amorphous InGaZnO4, O atom (bonded to 2 In and 2 Zn; 2.10 Å from the defect) at interstitial H (charge -1; as a hydroxyl; nearest metals Zn at 2.3 Å, In at 2.4 Å, Zn at 2.4 Å, Zn at 2.5 Å and Zn at 2.8 Å); HSE06 on r2SCAN geometries (remark: such values missed their lab check; a learned potential made the glass; it may ionize in a larger cell; metals trap two of the electrons, and in HSE06 such forms are almost never as stable as charge +1; includes a lasting rearrangement of the glass); ¹⁷O quadrupole coupling constant (C_Q) 1.19 MHz